r2SCAN with a full core hole predicts that an O atom (neighbours Zn at 1.96 Å (which has 4 O), In at 2.10 Å (6 O), In at 2.11 Å (6 O), Zn at 2.25 Å (5 O)) in glassy InGaZnO₄ (sample 8, generated by quenching, no defect introduced, smeared by 1 eV, energy axis anchored to the peak position measured for ZnO) (remark: not checked against measurements; a learned potential made the glass) has a peak cross-section of the O K-edge absorption (1st of 4 peaks) of 0.97 Mb, a peak cross-section of the O K-edge absorption (2nd of 4 peaks) of 0.71 Mb, a peak cross-section of the O K-edge absorption (3rd of 4 peaks) of 0.64 Mb and a peak cross-section of the O K-edge absorption (4th of 4 peaks) of 0.45 Mb.